Computed values

## gas-phase DEA channel Sb(CF3)3 + e⁻ → Sb(CF3)2 + CF3⁻
PBE0-D3(BJ)//ωB97X-D3(BJ) results
remark: not checked against measurements
thermochemical reaction threshold ΔE(0 K): 0.70 eV

## electron-attachment-induced fragmentation of vapor-phase CF3SO3H into CF2SO2OH⁻ and neutral F, parent molecule: trifluoromethanesulfonic acid
B2GP-PLYP-D3(BJ)//ωB97X-D3(BJ) results
remark: not checked against measurements
thermochemical reaction threshold ΔE(0 K): 2.64 eV

## gas-phase ion-pair formation e⁻ + InH(OMe) → In(OMe)⁺ + H⁻ + e⁻
r2SCAN-D4//ωB97X-D3(BJ) results
remark: not checked against measurements
thermochemical reaction threshold ΔE(0 K): 8.57 eV

## gas-phase dissociative ionization e⁻ + Nb(NtBu)(NEt2)2 → Nb(NEt2)2⁺ (rearranged) + NtBu + 2 e⁻
B2GP-PLYP-D3(BJ)//ωB97X-D3(BJ) results
remark: not checked against measurements
thermochemical reaction threshold ΔE(0 K): 11.09 eV